Calculated properties

HSE06 on r2SCAN+rVV10 geometries gives a free-standing (001) film of 6 cation layers cut from tetragonal (P42/nmc) ZrO2 (indexed on a 3.6 × 3.6 × 5.2 Å cell, at +1.5% biaxial strain, bare) (remark: not checked against measurements) an energy of the corresponding bulk at the same strain with respect to unstrained monoclinic (P21/c) bulk of 129.9 meV per cation.
r2SCAN+rVV10 gives an unsupported (100) nanosheet comprising 8 cationic layers of t-Hf0.5Zr0.5O2 (P42/nmc) (indexed on a 3.6 × 3.6 × 5.2 Å cell, Hf and Zr in alternate planes, at +3% biaxial strain, bare) (remark: not checked against measurements) an energy of the corresponding bulk at the same strain with respect to unstrained monoclinic (P21/c) bulk of 137.3 meV per cation.
r2SCAN on r2SCAN+rVV10 geometries predicts that an isolated slab with 6 metal-atom layers built from bulk non-polar Pbcn HfO2 in the (100) orientation (indexed on a 4.9 × 5.7 × 5.2 Å cell, at -3% biaxial strain, bare) (remark: not checked against measurements) has an energy of the corresponding bulk at the same strain with respect to unstrained monoclinic (P21/c) bulk of 139.8 meV per cation.